freestanding (011)-oriented Hf0.5Zr0.5O2 thin film 12 cation layers thick, cut from the ferroelectric orthorhombic Pca2_1 phase, 1 × (F⁻ adsorbate on the positive side, substitutional F at an O site on the negative side) per 37 Å² cell, Hf and Zr occupying alternate planes, polar along c by r2SCAN on r2SCAN+rVV10 geometries (remark: not checked against measurements; the bare film is only metastable) → energy change from the bare film (per pair of charges put on the faces, taking up HF and giving off H2O, negative if favorable) -4.951 eV
a free-standing (011) film of 8 cation layers cut from polar orthorhombic (Pca21) ZrO2, polar axis c, with 1 H2O taken up on each face and 1 × (H⁺ taken off on the positive face and H⁺ added on the negative face) per 38 Å² cell by one-shot HSE06 on r2SCAN+rVV10 orbitals and geometries (remark: not checked against measurements; the bare film is only metastable) → energy change from the bare film (per cell, taking up H2O, negative if favorable) -3.868 eV
freestanding (100)-oriented HfO2 thin film 6 cation layers thick, cut from the ferroelectric orthorhombic Pca2_1 phase, polar axis ∥ c, double-sided HCl adsorption at 2 per 25 Å² per face by one-shot HSE06 on r2SCAN+rVV10 orbitals and geometries (remark: not checked against measurements; the bare film is only metastable) → energy change from the bare film (per HCl taken up, negative if favorable) -1.138 eV